Computed values

formula & space group & case & theory & result \\
\hline
Ra₂SnO₄ & I4/mmm, No. 139 & element: O, temperature: 1200, vacancies: 2 & PET-MAD corrected by r²SCAN, by classical dynamics & log₁₀ D_tr of O (or upper bound) at 1200 K for a vacancy fraction of 2% on its sublattice (classical MD, DFT-corrected potential) -7.55 cm²/s; logarithm of the oxygen ion conductivity (or its upper limit) at 1200 K with 2% vacancies on the oxygen sublattice -2.08 log₁₀ of S/cm; Arrhenius barrier E_act for O diffusion at a vacancy fraction of 2% on O sites, by MD with a DFT-corrected force field 0.76 eV \\
La₃Bi₅O₁₂ & I4̄3m, No. 217 & element: O, temperature: 1200, vacancies: 2 & PET-MAD corrected by r²SCAN, by classical dynamics & log₁₀ D_tr of O (or upper bound) at 1200 K for a vacancy fraction of 2% on its sublattice (classical MD, DFT-corrected potential) -6.74 cm²/s; logarithm of the oxygen ion conductivity (or its upper limit) at 1200 K with 2% vacancies on the oxygen sublattice -1.58 log₁₀ of S/cm \\